First-principles data

| crystal | symmetry | theory | mixing energy relative to MgO and ZnO in the Fm-3m structure [meV atom⁻¹] |
|---|---|---|---|
| MgZn3O4 | No. 221 | WC | -11.24 |